Calculated properties

Q: What does PET-OMAD-S (machine-learned potential) give for Pb3CdS4 in C2/m?
A: The volume per atom is 24.1 Å³/atom.

Q: What does HSE06+D3 give for ordered In₀.₅Al₀.₅Cl₃ in C2, monoclinic (+1% biaxial strain in the (001) plane)?
A: The longest center-to-vertex distance in the Cl coordination polyhedron is 2.532 Å and the εzz (z normal to the (001) plane) is -0.312 %.